{"formula": "monoclinic IGZO (InGaZnO4)", "sg": "P2/m", "case": "technetium-for-gallium substitution, Ga and Zn ordered in rows, charge +2, spin 1, about Cs symmetry, nucleus: O with 1 Tc at 1.78 Å and 2 Zn at 2.09 Å, 1.78 Å from the atom with the most spin", "xc": "HSE06", "net p spin on the atom (in its PAW sphere) [electrons]": 0.070}
{"formula": "gas-phase reaction SiHMe(OEt)2 + HF → SiMeF(OEt)2 + H2", "xc": "transition-state theory on ωB97M-V//PBE0-D3(BJ)", "remark": "not checked against measurements; the barrier from the reactants' complex may be much higher", "log10 of the rate per molecule in s⁻¹ under 100 Pa of the co-reactant (200 °C)": -8.4, "log10 of the rate per molecule in s⁻¹ under 100 Pa of the co-reactant (300 °C)": -6.5, "log10 of the rate per molecule in s⁻¹ under 100 Pa of the co-reactant (400 °C)": -5.2}
{"formula": "clean (110) facet of W", "case": "reaction HfCl4 → HfCl3* + Cl* at a full inhibitor layer of dichlorodimethylsilane (bound by SiMe2Cl2 → SiC2H6* + 2 Cl*; 2.0 per nm²), less one molecule per cell,, 1.48 nm² cell, gas at 10 Pa", "xc": "transition-state theory on r²SCAN+rVV10", "remark": "not checked against measurements; from a constrained structure, not a true saddle; the inhibitors move aside, over an unknown barrier; the product can fall back, so it assumes a further step that takes 1 s; with estimated vibrations", "log10 of the net rate per site in s⁻¹, ignoring competing reactions (150 °C)": -2.1, "log10 of the net rate per site in s⁻¹, ignoring competing reactions (250 °C)": -1.6, "log10 of the net rate per site in s⁻¹, ignoring competing reactions (350 °C)": -1.3}
{"formula": "amorphous ternary oxide containing gallium and zinc in a mole ratio of 1 to 5", "case": "Zn atom (bonded to 4 O; 3.72 Å from the defect) (the lower in coupling of 2 such) at an O vacancy holding two H (charge +2; as one H on metal and a hydroxyl; the missing O was bonded to 2 Ga and 1 Zn; nearest metals Ga at 1.4 Å, Zn at 1.9 Å, Ga at 2.3 Å, Zn at 3.6 Å and Zn at 3.6 Å)", "xc": "HSE06 on r²SCAN geometries", "remark": "such values missed their lab check; a learned potential made the glass; includes a lasting rearrangement of the glass", "quadrupole coupling C_Q of ⁶⁷Zn [MHz]": -17.3}
{"formula": "a-Al2O3 with a surface OH coverage of 7.2 per nm²", "case": "reaction C4H10O3P* + H* → BuPO3H2 at a full inhibitor layer of butylphosphonic acid (bound by BuPO3H2 + OH* → PC4H10O3* + H2O; 5.4 per nm²), 1.11 nm² cell", "xc": "HSE06-D3(BJ)//r²SCAN+rVV10", "remark": "r2SCAN+rVV10 missed its lab check on layers' densities and losses; one patch of a glass that a learned potential made; other bonds change too; the slab has a lower form", "reaction energy (to the separated products) [eV]": 1.03}
{"formula": "Ru growth on Ru(0001) by thermal ALD with alternating pulses of Ru(acac)2(CO)2 and Al(CH3)3", "case": "doses: 10 Pa for 2 s then 100 Pa for 10 s, with 5 s purges, acac: acetylacetonate", "xc": "a mean-field microkinetic model on RPBE//rev-vdW-DF2 (worse than guessing on published processes)", "remark": "this model missed its lab check; the model has no sink for the precursor's carbon, so any that stays limits growth; no growth of Ru, with solid C favoured; that may be false, as this functional puts deposition too far uphill; the co-reactant alone keeps depositing its own metal", "net Ru growth per cycle (400 °C) [atoms/nm²]": 0.00}
{"formula": "reactant complex of the gas-phase reaction Hf(MeCp)2(CH3)2 + HOSiH2OSiH2OH → Hf(OSiH2OSiH2OH)(MeCp)(CH3)2 + MeCpH", "case": "singlet; second reactant: a molecular model of a pair of neighbouring silanols; surface modeled: silica; MeCpH: 1-methylcyclopentadiene", "xc": "PBE0-D3(BJ)//ωB97X-D3(BJ)", "remark": "not checked against measurements", "enthalpy at 298 K relative to the separated reactants [kJ/mol]": -33.6}
{"formula": "gas-phase dissociative electron attachment e⁻ + Si(NMe2)2(OiPr) → Si(NMe2)(OiPr) + NMe2⁻", "xc": "PBE0-D3(BJ)//ωB97X-D3(BJ)", "remark": "not checked against measurements", "thermochemical threshold energy at 0 K [eV]": 1.51}